Computed values

- Nb$_3$TiC$_2$N$_2$ in P3m1: DFT (PBE) formation energy -0.71 eV per atom